DFT results

## hawleyite (CdS)
DFT-r2SCAN results
direction-averaged hole mass m_h (harmonic mean): 0.350 m_0
largest normal-mode wavenumber at the simulation cell's Brillouin-zone center: 286.5 cm⁻¹
experiment: CdS (P63mc): hole mass = 0.8 m_e (density-of-states)

## intermetallic CeZr (R-3m)
DFT-PBE results
electronic density of states near the Fermi level (within about 0.2 eV): 2.543 states/eV per atom
⟨v_F⟩: 2.451 10⁵ m/s